Computed values

Crystal; System; Method; Remark; Thermodynamic threshold (T = 0 K) [eV]
gas-phase dissociative ionization e⁻ + SbEtCl2 → SbEtCl⁺ + Cl + 2 e⁻; -; CCSD(T)//ωB97X-D3(BJ); not checked against measurements; 11.28
formation of the MoF4Cl⁺/F⁻ ion pair in electron collisions with free MoF5Cl molecules; -; PBE0-D3(BJ)//ωB97X-D3(BJ); not checked against measurements; 9.84
gas-phase dissociative electron attachment e⁻ + Co(CO)(NO)(NCMe) → Co(CO)(NCMe)⁻ + NO; NCMe: acetonitrile; r²SCAN-D4//ωB97X-D3(BJ); "not checked against measurements; a ground state's spin is unsure"; 1.55
gas-phase negative ion formation via e⁻ + InCl2(NiPr2) → InCl(NiPr2)⁻ + Cl; -; r²SCAN-D4//ωB97X-D3(BJ); not checked against measurements; 1.28